## otherwise H-terminated Si(110), band of the bend of SiH bonded to three Si (4 modes per cell) at the reacting site before the step SiH3Cl(g) → SiH3* + Cl* (at two bonded surface atoms (bare Si and bare Si)), 1.3 nm² cell
r2SCAN+rVV10 results
intensity-weighted harmonic frequency ΣI_iω_i/ΣI_i: 631 cm⁻¹
harmonic frequency with H replaced by D: 471 cm⁻¹

## clean Cu(111), surface Cu atom (bonded to 9 Cu, and to As of the adsorbate; level with the adsorbate-free surface's top heavy atom; one of 3 alike) beside reacted AsCl3 (split into As (on Cu) and 3 × Cl (on Cu)), coverage 1.14 per nm²
PBEsol ΔSCF on r2SCAN+rVV10 geometries results
remark: its lab check passed, but had no case like this; other products may be lower
Cu 2p3/2 binding energy (referenced to the Fermi level, calibrated to one measured line): 932.93 eV
Cu 2p3/2 chemical shift referenced to the substrate's own Cu 2p3/2 line: 0.12 eV

## CuAu-ordered GaAlAs2 (P-4m2), Pt on Ga's site, an ordered alloy
HSE06 results
r_min(Pt–As), charge state q = +1: 2.43 Å
displacement of Pt from the lattice site in charge state +1: 0.01 Å
r_min(Pt–As), charge state q = 0: 2.43 Å
displacement of Pt from the lattice site in charge state 0: 0.11 Å
r_min(Pt–As), charge state q = -1: 2.44 Å
displacement of Pt from the lattice site in charge state -1: 0.11 Å

## diamond-cubic Ge (Fd-3m)
r2SCAN results
cell length a: 5.680 Å
experiment: a = 5.657 Å (diamond)

## single V atom on free-standing graphene with a divacancy co-doped by N and O alternating over its 4 rim sites
RPBE on r2SCAN+rVV10 geometries results
remark: not checked against measurements; leaving the opening costs more
barrier to cross the sheet from its landing position: 0.22 eV

## (2×2)-O_fcc/Ir(111) at θ_O = 0.25, C atom (in C2H5Zn; bonded to 3 H and C) of reacted ZnEt2 (split into C2H5Zn (on Ir) and C2H5 (on Ir)), coverage 0.98 per nm²
r2SCAN ΔSCF on r2SCAN+rVV10 geometries results
remark: its lab check passed, but had no case like this; other products may be lower
C 1s binding energy (referenced to the Fermi level, calibrated to one measured line): 283.60 eV

## clean Ru(0001), O atom (in OS; bonded to S, and to Ru of the surface) of reacted SOCl2 (split into OS (on Ru) and 2 × Cl (on Ru)), coverage 0.99 per nm²
r2SCAN+rVV10 results
remark: other products may be lower
O–S bond length: 1.61 Å
O(adsorbate)-Ru(surface) bond distance: 2.05 Å
vertical offset Δz from the highest non-H atom of the pre-adsorption surface: 2.0 Å

## O₂Si≡Si• centre near the SiO2/Si(001) interface, model 2, 0.9 Å into the amorphous SiO2 from interface 1, Fermi level at the VBM of Si, against H2 molecules
HISS results
remark: one site in one model; the defect moves or rebonds away from this site; not checked against measurements
E_form(q = +1) with respect to the H-passivated site: -0.42 eV

## gas-phase reaction HfH4 + HF → HfH3F + H2
r2SCAN-D4//PBE0-D3(BJ) results
reaction enthalpy ΔHr at T = 298 K: -257.5 kJ mol⁻¹

## 4H-SiC, barium atom occupying a silicon lattice site, 4H polytype, quasi-cubic (k) Si site, charge -2, no free-carrier scattering, 1e20 defects/cm³, averaged over directions
HSE06 (partly with r2SCAN force constants) + T-matrix and Boltzmann transport results
remark: the same calculation in r2SCAN missed its lab check on dopants that give free carriers; the defect's scattering is probably a little low; from a small supercell, whose images affect the defect strongly
κ_lat at 300 K with the defect modeled as a pure force-constant perturbation: 184 W/(m·K)

## titanium aluminum carbide Ti2AlC (P6_3/mmc), aluminum vacancy diffusion, self-diffusion
RPBE on r2SCAN geometries results
remark: not checked against measurements; activation energies built on it missed their lab check
in-plane migration barrier, (001) plane: 0.80 eV

## CH3 adlayer on the Si-terminated (10-11) surface of hexagonal MoSi2, 1.07 nm² cell
r2SCAN+rVV10//rev-vdW-DF2 results
remark: not checked against measurements; lies above a mixture of thinner and denser layers in rev-vdW-DF2
mean adsorption energy per adsorbate at 7.5 per nm² (negative values mean binding): -2.16 eV